DFT results

Crystal	Space group	Functional	Result
K2MnIO6	I4/mmm	DFT-HSE06	theoretical least direct gap 1.75 eV
Y2AuBi	I4/mmm	DFT-r2SCAN	density 9.37 g/cm³; energy above competing phases 297 meV/atom; cohesive energy 4.23 eV/atom; states at Fermi level 0.75 per eV per atom
Th2NiPt	Amm2	DFT-r2SCAN	formation energy -0.82 eV per atom
ordered Hf0.5Zr0.5OF2	Imm2	DFT-r2SCAN	formation energy -3.90 eV per atom
TlCdO2Cl	R-3m	r2SCAN+rVV10	net magnetic moment 0.00 μB per atom
NbI4	Cc	DFT-r2SCAN	net magnetic moment 0.00 μB per atom
Pb2BrF3	Pmn21	DFT-HSE06	theoretical least direct gap 4.39 eV
Na3AlS3	C2	r2SCAN+rVV10	theoretical band gap 3.51 eV
CuI	Pm	vdW-DF-cx	net magnetic moment 0.00 μB per atom
IrBe	P213	DFT-PBE	shear modulus 86 GPa; Young's modulus 231 GPa
AgRhF6	R-3	r2SCAN+rVV10	density 5.28 g/cm³; energy above competing phases -56 meV/atom; cohesive energy 3.39 eV/atom; states at Fermi level 0.44 per eV per atom
NaLaS2	P63/mmc	r2SCAN+rVV10	theoretical least direct gap 2.83 eV
FeVMoO7	P63	r2SCAN+U	theoretical least direct gap 2.77 eV
BaTiFeAs2	Cmme	DFT-r2SCAN	net magnetic moment 0.40 μB per atom
Cs13Fe4O17	P1	r2SCAN+U	theoretical band gap 0.34 eV
K2Ag3Au3S4	P-3m1	DFT-r2SCAN	net magnetic moment 0.00 μB per atom